First-principles data

crystal  space group  method  result
BaYInBr₆  P3̄1c  r2SCAN+rVV10  mean Bader charge (Ba) 1.58 e; mean Bader charge (Y) 2.09 e; mean Bader charge (In) 0.78 e; mean Bader charge (Br) -0.74 e
Li₂TiOS₂  P2₁/c  r2SCAN meta-GGA  mean Bader charge (Li) 0.91 e; mean Bader charge (Ti) 2.00 e; mean Bader charge (O) -1.26 e; mean Bader charge (S) -1.27 e